r²SCAN+rVV10 gives a neutral cobalt vacancy in Fe3Co [No. 65] (32-atom simulation cell, Co-rich chemical potentials) (remark: doubtful: it includes the strain energy of another functional's geometry) a defect formation energy of 2.69 eV. r²SCAN+rVV10 predicts that a neutral nitrogen vacancy in CrZrCN [No. 160] (28-atom supercell, referenced to the pure elements) (remark: not the ground state; doubtful: it includes the strain energy of another functional's geometry) has a defect formation energy of 2.72 eV.